DFT results

We ran RPBE//r2SCAN+rVV10 on the ligand transfer F* + Al(CH3)3 → CH3* + AlF(CH3)2, which hands CH3 to a top Hf atom (originally bonded to 6 F; already with 1 CH3 in place of as many F) on HfF4(100) (1.52 nm² cell) (remark: not checked against measurements) and found that its energy of the deepest well located, relative to the separated reactants is 0.38 eV.